Calculations on C54 TiSi2(001) with one adsorbed F atom per cell (157 Å² surface cell, with a the shortest axis and c the longest) with r2SCAN (remark: the bare face reconstructs in this cell) yield a mean Ti-F bond length between added atoms and substrate of 1.80 Å.